First-principles data

GaSbO4 (space group P2/c)
functional: rev-vdW-DF2
remark: doubtful: it includes the strain energy of another functional's geometry
E_form: -1.76 eV per atom

MgSnO3 (space group Pnma)
functional: PET-MAD-S 1.6 (machine-learned potential)
average volume per atom: 11.0 Å^3/atom

CaCdOS (space group P6_3mc)
functional: SG4
electron effective mass m*: 0.25 mₑ

Sr2CaBN3 (space group P4/mmm)
functional: SevenNet-l3i5 (machine-learned potential)
lowest zone-center optical phonon frequency (negative if imaginary): 64.33 cm⁻¹

MgYNi2P2 (space group P-3m1)
functional: r²SCAN+rVV10
average volume per atom: 15.5 Å^3/atom

Mo4W5 (space group P-3m1), +4.5% shear, axes [1-100] and [0001]
functional: DFT-PBEsol
calculated bandgap: 0.00 eV

HfMoS3Te (space group P3m1)
functional: rVV10
remark: without LO-TO splitting
highest-frequency Γ mode without LO–TO splitting: 406 cm⁻¹

Zr3Pd4Bi4 (space group I-42m)
functional: DFT-r2SCAN
density: 9.538 g/cm^3
average nearest-neighbour interatomic distance: 2.750 Å
lattice constant a: 6.483 Å
lattice constant c: 12.72 Å
mean separation ⟨d⟩ between bismuth and its 4 closest neighbors: 2.798 Å